Calculated properties

## Rh (space group Fm-3m), (001) surface, 5.7 Å film
r2SCAN results
average nearest-neighbor distance ⟨d_NN⟩: 2.639 Å
height difference between the highest and lowest nuclei in the film: 3.658 Å
smallest interatomic separation: 2.639 Å

## Nb4Ru (space group No. 2), neutral Va_Nb center (next to 12 Nb and 2 Ru), 35-atom simulation cell
vdW-DF2 results
average DOS within approximately ±0.4 eV of the Fermi level: 0.896 states/eV per atom